DFT (PBEsol) gives willemite-II Si3N4 a static dielectric constant κ of 10. Measurements on Si3N4 (amorphous) find a static permittivity of 7 (low-frequency).
DFT (PBEsol) predicts that YScInN3 (space group P3m1) (+0.8% biaxial strain in the (10-10) plane) has a static dielectric constant κ of 49.
DFT (PBE) gives Li2PdO2 (space group Immm) (+3% biaxial strain in the (100) plane) a static dielectric constant κ of 12.
DFT (PBE) gives ZrCoAs (space group F-43m) a static dielectric constant κ of 27.
DFT (PBEsol) gives AlBN2 (space group P-4m2) (-3.6% isotropic strain within the (001) plane) a static dielectric constant κ of 10.
DFT (PBE) predicts that rock-salt BaS (space group Fm-3m) (+1.5% isotropic strain within the (001) plane) has a static dielectric constant κ of 16. Experimentally, unstrained BaS (Fm-3m) has a static permittivity of 11.3.
PBE+D3(BJ) predicts that Mg2ZnCl6 (space group C2/m) (+1% isotropic strain within the (001) plane) has a static dielectric constant κ of 7.
DFT (PBEsol) gives ZnSe (+2% uniaxial deformation along [111]) (remark: doubtful) a static dielectric constant κ of 10. In experiments on unstrained ZnSe (F-43m), the static permittivity is 9.1 (unclamped).
DFT (PBEsol) gives Zn2SeS (space group P3m1) (-2% uniaxial deformation along [11-20]) a static dielectric constant κ of 9.
DFT (PBEsol) predicts that MgO (space group Fm-3m) has a static dielectric constant κ of 10. Measurements on it find a static permittivity of 9.65.
DFT (r2SCAN) predicts that InAl2GaO6 (space group R3) has a static dielectric constant κ of 12.
r2SCAN+D3(BJ)-ATM gives wurtzite AlP a static dielectric constant κ of 10. Measurements on AlP (cubic, F-43m) find a static permittivity of 9.6.
DFT (PBE) gives Y2ScInN4 (space group C2/m) a static dielectric constant κ of 55.
DFT (PBE) gives CuAu-ordered Ga2AsP (space group P-4m2) (+1% biaxial strain in the (001) plane) (remark: doubtful) a static dielectric constant κ of 16.
DFT (PBEsol) predicts that Ca2NH (space group P-3m1) (-3% uniaxial strain along [0001], other dimensions held) has a static dielectric constant κ of 16.
DFT (r2SCAN) predicts that Al4P3As (space group Amm2) (+1.2% uniaxial deformation along [010]) has a static dielectric constant κ of 10.
DFT (PBE) gives GaAlP2 (space group P-4m2) (with the lattice vectors of GaAlAs2) (remark: doubtful) a static dielectric constant κ of 14.
DFT (PBEsol) gives Na2PtH6 (space group Fm-3m) (+1% isotropic strain within the (001) plane) a static dielectric constant κ of 7.
DFT (PBEsol) gives Ga2AlN3 (space group I-4m2) a static dielectric constant κ of 10.
DFT (PBE) gives Ga5AlN6 (space group P31m) a static dielectric constant κ of 10.
DFT (r2SCAN) gives anti-CdCl2-type Cs2O (-1.2% isotropic strain within the (0001) plane) a static dielectric constant κ of 11.
DFT (PBE) gives zinc-blende SiC (+3% uniaxial deformation along [110]) a static dielectric constant κ of 10. In the lab, unstrained SiC (3C, F-43m) shows a static permittivity of 9.7 (300 K).
DFT (r2SCAN) gives KNaH2S2 (space group Pm) (-1.5% biaxial strain in the (001) plane, other dimensions held) a static dielectric constant κ of 10.
DFT (PBE) predicts that K2Te (space group Fm-3m) has a static dielectric constant κ of 6.